a-GaZnO (Ga:Zn = 1:5), Ga atom (bonded to 4 O; 3.36 Å from the defect) at interstitial H (charge -1; as H on metal; nearest metals Zn at 1.7 Å, Zn at 1.8 Å, Zn at 2.6 Å, Zn at 3.3 Å and Zn at 3.3 Å)
functional: r²SCAN
remark: such values missed their lab check; a learned potential made the glass; usually not the lowest form at this charge
C_Q(⁷¹Ga): 9.7 MHz
EFG asymmetry parameter η: 0.11

Cl-terminated Ge(100)-(2×1) (one Cl per dimer atom), etch step (*Ge)2(*GeCl)GeCl + H2O(g) → (*Ge)2GeCl(OH) + *GeHCl (H2O breaking the Ge-Ge dimer bond), 1.28 nm² cell
functional: r2SCAN+rVV10
change in the slab's outward dipole per simulation cell on going from the unreacted surface to the saddle point: 0.19 e Å
Hirshfeld (stockholder) charge of the reacting oxygen atom in the activated complex: -0.19 e
Hirshfeld (stockholder) charge of the reacting hydrogen atom in the activated complex: 0.03 e
outward supercell dipole with surface-bound products minus that of the starting surface: 0.17 e Å